orthorhombic Pr3Cu4Sn4 [Immm]; r²SCAN; K0: 82 GPa
monoclinic K4B10O15(OH)4 [C2/c]; r²SCAN; K0: 36 GPa
Hf2TaAlB8 [P6/mmm]; r²SCAN; K0: 245 GPa
Cs8Ni3O8 [C2/m]; r2SCAN+U+rVV10; K0: 23 GPa
cubic TbFe4P12 [Im-3]; r²SCAN; K0: 167 GPa
monoclinic BaSrLaBiO6 [Pc]; r²SCAN; K0: 108 GPa
tetragonal Ti4Co5Al [P4/mmm]; r²SCAN; K0: 164 GPa
rhombohedral Ba3Ir2O9 [R-3c]; r²SCAN; K0: 79 GPa
La8Au2Zn [C2/m]; r²SCAN; K0: 34 GPa
LiCaP3O9 [P-1]; r²SCAN; K0: 55 GPa
tetragonal Ca2Au4Al3Ge [P-4m2]; r²SCAN; K0: 87 GPa
Ca2Fe3O8 [P-1]; r2SCAN+U; K0: 123 GPa
CuMnPdO4 [Imma]; r2SCAN+U; K0: 164 GPa
Ca2GaRuO6 [P21/c]; r²SCAN; K0: 183 GPa
orthorhombic HfNiGa2 [Cmcm]; r²SCAN; K0: 151 GPa
tetragonal Mg4FeRh5 [P4/mmm]; r²SCAN; K0: 141 GPa
tetragonal ScPd5Ag2 [I4/mmm]; r²SCAN; K0: 147 GPa
Ti3IrO [Cmcm]; r²SCAN; K0: 207 GPa
monoclinic Sr2ZnGa3 [Cm]; r²SCAN; K0: 46 GPa
monoclinic La2Rh2Sn3 [C2/m]; r²SCAN; K0: 90 GPa
tetragonal AgAu2Zn [P4/mmm]; r²SCAN; K0: 129 GPa
tetragonal Ti4WCo5 [P4/mmm]; r²SCAN; K0: 178 GPa
orthorhombic Zr5Ru6Sb [Immm]; r²SCAN; K0: 196 GPa
rhombohedral Ca3ScTa3N8 [R-3m]; r²SCAN; K0: 178 GPa